First-principles data

Within r²SCAN+rVV10, Te substituting for Se (Te_Se) (site 1 of 3) in S2Se6TaW3 (space group Pmm2) (site fraction 1/12) is found to have a cell parameter a of 3.322 Å, a unit-cell parameter b of 12.95 Å, a unit-cell edge length c of 5.756 Å, a ⟨d_NN⟩ (dopant site, 3-fold coordination) of 2.707 Å and a volumetric strain based on volume per atom of 1.579 %. NiSi4Ti2Zr (space group Pm) was studied in DFT-r2SCAN, where its cell parameter a equals 5.102 Å, its unit-cell parameter b equals 3.688 Å, its unit-cell edge length c equals 6.315 Å and its conventional unit-cell parameter β equals 96.39 degrees. Within DFT-r2SCAN, In2MgRh3 (space group Cmmm) is found to have a cell parameter a of 4.489 Å, a unit-cell parameter b of 13.46 Å, a unit-cell edge length c of 6.323 Å, a density ρ of 9.783 g/cm³, an avg. NN distance r_NN of 2.728 Å and a shortest interatomic distance of 2.713 Å. Within DFT-r2SCAN, Pt substituting for Li in Li2GeF6 (space group P42/mnm) (1 in 8) is found to have a cell parameter a of 4.634 Å, a unit-cell edge length c of 9.168 Å, a ⟨d_NN⟩ (dopant site, 6-fold coordination) of 2.337 Å and a volumetric strain based on volume per atom of 8.159 %. Within DFT-HSE06, As substituting for Se in Zn4S2SeTe (space group I-4) (1 in 5) is found to have a cell parameter a of 5.700 Å, a unit-cell edge length c of 11.23 Å, a ⟨d_NN⟩ (dopant site, 4-fold coordination) of 2.478 Å and a volumetric strain based on volume per atom of 0.015 %. Cr substituting for Fe (Cr_Fe) in orthorhombic B4Fe (site fraction 1/8) was studied in DFT-r2SCAN, where its cell parameter a equals 4.542 Å, its unit-cell parameter b equals 5.268 Å, its unit-cell edge length c equals 2.983 Å, its ⟨d_NN⟩ (dopant site, 12-fold coordination) equals 2.144 Å and its volumetric strain based on volume per atom equals 0.501 %. Within DFT-r2SCAN, Si substituting for S in PtS (space group P42/mmc) (1 in 16) is found to have a cell parameter a of 3.476 Å, a unit-cell edge length c of 6.196 Å, a ⟨d_NN⟩ (dopant site, 4-fold coordination) of 2.313 Å and a volumetric strain based on volume per atom of 0.274 %. Sb substituting for Se (Sb_Se) in BeSeTeZn (space group R3m) (site fraction 1/7) was studied in DFT-r2SCAN, where its cell parameter a equals 4.023 Å, its unit-cell edge length c equals 19.74 Å, its ⟨d_NN⟩ (dopant site, 4-fold coordination) equals 2.513 Å and its volumetric strain based on volume per atom equals 1.706 %. I substituting for Se (I_Se) (site 3 of 3) in Se3TeW2 (space group P-6m2) (site fraction 1/18) was studied in r²SCAN+D3(BJ), where its cell parameter a equals 3.359 Å, its unit-cell edge length c equals 26.89 Å, its ⟨d_NN⟩ (dopant site, 3-fold coordination) equals 2.814 Å and its volumetric strain based on volume per atom equals 1.063 %. RhTa8 (space group I4/mmm) was studied in DFT-r2SCAN, where its cell parameter a equals 9.713 Å, its unit-cell edge length c equals 3.327 Å, its density ρ equals 16.40 g/cm³, its avg. NN distance r_NN equals 2.816 Å and its shortest interatomic distance equals 2.811 Å. CMo4N4Ta (space group P3m1) was studied in DFT-PBEsol, where its cell parameter a equals 2.876 Å and its unit-cell edge length c equals 14.10 Å. Within DFT-HSE06, Ca2ZrO4 (space group Pbam) is found to have a cell parameter a of 5.712 Å, a unit-cell parameter b of 9.878 Å, a unit-cell edge length c of 3.281 Å, a density ρ of 4.223 g/cm³, an avg. NN distance r_NN of 2.171 Å and a shortest interatomic distance of 2.068 Å. Within DFT-r2SCAN, S substituting for N (S_N) in Al2GeN4Zn (space group I-42m) (site fraction 1/20) is found to have a cell parameter a of 4.507 Å, a unit-cell edge length c of 8.838 Å, a ⟨d_NN⟩ (dopant site, 4-fold coordination) of 2.271 Å and a volumetric strain based on volume per atom of 3.352 %. Within rVV10, Bi substituting for Sb (Bi_Sb) (next to 6 Te) in S3Sb4SeTe2 (space group Cm) (site fraction 1/12) is found to have a cell parameter a of 7.185 Å, a unit-cell parameter b of 4.145 Å, a unit-cell edge length c of 19.30 Å, a ⟨d_NN⟩ (dopant site, 6-fold coordination) of 3.162 Å and a volumetric strain based on volume per atom of 0.516 %. Within DFT-r2SCAN, Bi substituting for Se (Bi_Se) (site 1 of 3) in Cd3Mg2Se5 (space group I-4m2) (site fraction 1/25) is found to have a cell parameter a of 4.293 Å, a unit-cell edge length c of 30.51 Å, a ⟨d_NN⟩ (dopant site, 4-fold coordination) of 2.843 Å and a volumetric strain based on volume per atom of 1.184 %. Within DFT-r2SCAN, PtPd3Al3Ge (space group R3) is found to have a cell parameter a of 6.934 Å and a unit-cell edge length c of 8.413 Å. Within DFT-PBEsol, Fe substituting for Co (Fe_Co) (site 2 of 2) in AuCo2CuPt4 (space group P4mm) (doped with 25% iron) is found to have a cell parameter a of 2.720 Å, a unit-cell edge length c of 14.99 Å, a ⟨d_NN⟩ (dopant site, 12-fold coordination) of 2.654 Å and a volumetric strain based on volume per atom of 0.378 %. Within DFT-r2SCAN, Mg2LaPt (space group Cmcm) is found to have a cell parameter a of 4.307 Å, a unit-cell parameter b of 10.48 Å and a unit-cell edge length c of 8.315 Å. Within DFT-r2SCAN, Pt substituting for Au (Pt_Au) in Au2MnPd9 (space group P4/mmm) (site fraction 1/8) is found to have a cell parameter a of 3.931 Å, a unit-cell edge length c of 11.87 Å, a ⟨d_NN⟩ (dopant site, 12-fold coordination) of 2.779 Å and a volumetric strain based on volume per atom of -0.264 %. Within DFT-r2SCAN, Pd substituting for Cu (site 4 of 4) in Cu11Al (space group P-62m) (1 in 33) is found to have a cell parameter a of 4.418 Å, a unit-cell edge length c of 8.353 Å, a ⟨d_NN⟩ (dopant site, 12-fold coordination) of 2.583 Å and a volumetric strain based on volume per atom of 1.004 %. Within DFT-r2SCAN, Y substituting for Ca in Ca2Pt3InAl4 (space group P-4m2) (12.5% Y) is found to have a cell parameter a of 4.237 Å, a unit-cell edge length c of 10.86 Å, a ⟨d_NN⟩ (dopant site, 16-fold coordination) of 3.331 Å and a volumetric strain based on volume per atom of -0.252 %. Se substituting for P (Se_P) (next to 3 Pd) in La2P2PdPt (space group P-6m2) (site fraction 1/8) was studied in DFT-r2SCAN, where its cell parameter a equals 4.259 Å, its unit-cell edge length c equals 8.169 Å, its ⟨d_NN⟩ (dopant site, 3-fold coordination) equals 2.588 Å and its volumetric strain based on volume per atom equals 0.994 %. In substituting for Sc (In_Sc) (site 1 of 3) in N8Sc5Ti3 (space group R-3m) (doped with 10% indium) was studied in DFT-r2SCAN, where its cell parameter a equals 6.218 Å, its unit-cell edge length c equals 15.25 Å, its ⟨d_NN⟩ (dopant site, 6-fold coordination) equals 2.237 Å and its volumetric strain based on volume per atom equals 0.966 %. Co3Fe3Ni (space group I4mm) was studied in DFT-PBEsol, where its cell parameter a equals 2.801 Å, its unit-cell edge length c equals 19.39 Å, its density ρ equals 8.798 g/cm³, its avg. NN distance r_NN equals 2.387 Å and its mean bond length at the Ni site for 14-fold coordination equals 2.578 Å. Within DFT-r2SCAN, Ga substituting for Zn in CsYZnTe3 (space group Cmcm) (1 in 6) is found to have a cell parameter a of 4.469 Å, a unit-cell parameter b of 17.06 Å, a unit-cell edge length c of 11.73 Å, a ⟨d_NN⟩ (dopant site, 4-fold coordination) of 2.769 Å and a volumetric strain based on volume per atom of 0.857 %. Al4Ni3Rh (space group P4/mmm) was studied in DFT-r2SCAN, where its cell parameter a equals 5.779 Å and its unit-cell edge length c equals 2.914 Å. Within DFT-r2SCAN, As substituting for Bi (As_Bi) in BiSb3Y4 (space group Pm-3m) (site fraction 1/4) is found to have a cell parameter a of 6.209 Å, a ⟨d_NN⟩ (dopant site, 6-fold coordination) of 2.990 Å and a volumetric strain based on volume per atom of -1.445 %. Within DFT-r2SCAN, Au substituting for Rh (10-fold site) in YRh4Ga6 (space group P-6m2) (1 in 12) is found to have a cell parameter a of 7.311 Å, a unit-cell edge length c of 3.861 Å, a ⟨d_NN⟩ (dopant site, 10-fold coordination) of 2.805 Å and a volumetric strain based on volume per atom of 0.959 %. MoS6Te18W11 (space group P31m) was studied in r²SCAN+rVV10, where its cell parameter a equals 5.956 Å and its unit-cell edge length c equals 27.66 Å. Within DFT-r2SCAN, FK3O4Se (space group I4/mcm) is found to have a cell parameter a of 7.282 Å and a unit-cell edge length c of 11.43 Å. Within DFT-r2SCAN, NOZr6 (space group P-31c) is found to have a cell parameter a of 5.660 Å and a unit-cell edge length c of 10.46 Å. S substituting for N (S_N) in In2NOY6 (space group Fm-3m) (doped with 25% sulfur) was studied in DFT-r2SCAN, where its cell parameter a equals 9.667 Å, its ⟨d_NN⟩ (dopant site, 6-fold coordination) equals 2.535 Å and its volumetric strain based on volume per atom equals 2.780 %.